First-principles data

r²SCAN+rVV10 predicts that Ba4SbAsI2 (P2/m) has an effective mass of electrons at an angle of 6° to [10−1] of 0.48 m_e and an electron effective mass perpendicular to that direction of 0.41 m_e.

r²SCAN shifted to the HSE06 gap gives Sr2EuTaO6 (R-3) a static refractive index n(0) of 1.90, an ε_inf of 3.61, a n at 589 nm of 1.93, a long-wavelength birefringence of 0.020, an optical birefringence at 589 nm of 0.020 and a constringence of 37.

r²SCAN+rVV10 predicts that Rb2MnTiS4 (Fddd) has an average QTAIM charge of Rb of 0.84 e, an average QTAIM charge of Mn of 1.13 e, an average QTAIM charge of Ti of 1.76 e and an average QTAIM charge of S of -1.14 e.

r²SCAN+rVV10 predicts that C10H13BiCl2O2 (P-1) has an E(VB) − E(VB−1) of 0.09 eV.

r2SCAN gives Y3AuAl3Sn2 (P-62m) a worst-axis ρ_0λ of 29.8 ×10⁻¹⁶ Ω m².

r²SCAN+rVV10 predicts that Y7Te2 (Pnma) has a saturation magnetic polarisation J_s of 0.018 T and a DOS spin polarization at E_F of 2 %.

r2SCAN gives Nb32N3 (P2/m) a Nb 4d electron count per atom (filled states) of 4.1, an occupied Nb 4d band center relative to the Fermi level of -1.72 eV, a N 2p electron count per atom (filled states) of 4.0 and an occupied N 2p band center relative to the Fermi level of -5.72 eV.

r²SCAN+rVV10 shifted to the HSE06 gap gives Tl3PmTb2S6 (C2/m) a n (E ∥ a, λ = 589 nm) of 2.76, a refractive index n_b at 589 nm of 2.76 and a n(589 nm, E ⊥ ab) of 2.83.

r2SCAN gives Mg8Ga3Ge2 (Cmmm) a CIELAB lightness of 81, a color coordinate a* of -1, a color parameter b* of -2 and a C* value in CIELAB color space of 3.

r2SCAN predicts that Ag6InSb (P4/mmm) has a CIELAB lightness of 84, a color coordinate a* of 5, a color parameter b* of -1 and a C* value in CIELAB color space of 5.

r²SCAN+U gives VP2O7 (P-1) a main component V_zz of the EFG tensor at V of 6.89 ×10²¹ V/m², an electric field gradient asymmetry η at the vanadium nucleus of 0.18, a size of the V NMR quadrupolar coupling C_Q of 8.66 MHz and a highest zero-field quadrupole resonance frequency of the V nuclei of 1.85 MHz.

r2SCAN predicts that Ra2ScOsO6 (Fm-3m) has an average QTAIM charge of Ra of 1.62 e, an average QTAIM charge of Sc of 2.08 e, an average QTAIM charge of Os of 2.28 e and an average QTAIM charge of O of -1.27 e.